r2SCAN+rVV10 predicts that a surface Si atom (bonded to 4 Ni and Si, and to F of the adsorbate; 0.1 Å above the adsorbate-free surface's top heavy atom) beside reacted CF3 (split into CF2 (on Si) and F (on Si)) on NiSi(010) (clean surface, Pnma indexing, b = shortest axis) (surface coverage 0.89 nm⁻²) (remark: the thin slab distorts; the surface is metastable, as it has a lower form; other products may be lower) has a shortest bond length Si-Ni of 2.27 Å, a longest bond length Si-Ni of 2.36 Å, a bond length Si-Si of 2.59 Å and a bond length Si-F (to the adsorbate) of 1.61 Å.